compound	space group	theory	result
orthorhombic Ca3NiP4	Immm, #71	DFT-r2SCAN	volume 20.8 Å³ per atom
tetragonal Dy2CoGa8	P4/mmm, #123	DFT-r2SCAN	mean Bader charge (Dy) 1.35 e; mean Bader charge (Co) -0.56 e; mean Bader charge (Ga) -0.27 e
Li3Sr2US6	C2/m	DFT-r2SCAN	mean electron effective mass 11.00 electron masses
tetragonal Sr2Cu3GaGe4	P-4m2, #115	DFT-r2SCAN	states at the Fermi level per eV per atom of its element (Sr 4d) 0.27; states at the Fermi level per eV per atom of its element (Cu 3d) 0.14; states at the Fermi level per eV per atom of its element (Ga 4s) 0.059; states at the Fermi level per eV per atom of its element (Ga 4p) 0.11; states at the Fermi level per eV per atom of its element (Ge 4s) 0.036; states at the Fermi level per eV per atom of its element (Ge 4p) 0.44
rhombohedral Ag3NpBr8	R-3m, #166	r2SCAN+rVV10	sizes of spin moments (with spin-orbit coupling, Np) 2.81 μB; sizes of spin moments (with spin-orbit coupling, Br) 0.08 μB; net spin moment (with spin-orbit coupling) 1.90 μB per formula unit
cubic NaSrTlSn	F-43m, #216	DFT-r2SCAN	states at Fermi level with spin-orbit coupling 0.007 per eV per atom
C10H10O2S2	P21	DFT-HSE06	computed band gap 4.24 eV
orthorhombic Ti4Mn3Ga	Pmmm, #47	DFT-r2SCAN	electrons per atom (filled shells, Ti 3d) 2.9; band centre from the Fermi level (filled shells, Ti 3d) -1.71 eV; electrons per atom (filled shells, Mn 3d) 5.9; band centre from the Fermi level (filled shells, Mn 3d) -1.92 eV; electrons per atom (filled shells, Ga 4s) 1.2; band centre from the Fermi level (filled shells, Ga 4s) -7.00 eV